First-principles data

the reaction SiCl3N(CH3)2* → N(CH3)2* + SiCl3* on Ni/Si-terminated NiSi(111) | harmonic transition-state theory on rev-vdW-DF2 (remark: this method missed its lab check on barriers; only an estimate, as no saddle converged; further bonds break past the saddle) | lg(k_fwd/s⁻¹) at 200 °C 3.9 | lg(k_fwd/s⁻¹) at 300 °C 5.5 | lg(k_fwd/s⁻¹) at 400 °C 6.7 | common logarithm of the rate constant of the back reaction in s⁻¹ per site, at 300 °C and unit coverages -5.8 | log10 of the reaction probability per gas-surface collision at 300 °C -7.2
reaction Rh(C2H4)2(Cp)* + H* → Rh(C2H4)2* + CpH* on Rh(211) | harmonic transition-state theory on optB88-vdW//rev-vdW-DF2 (remark: the same calculation in rev-vdW-DF2 missed its lab check on barriers; only an estimate, as no saddle converged) | log10 k_fwd (s⁻¹ per site, unit coverages) at 200 °C 5.5 | log10 k_fwd (s⁻¹ per site, unit coverages) at 300 °C 6.9 | log10 k_fwd (s⁻¹ per site, unit coverages) at 400 °C 7.9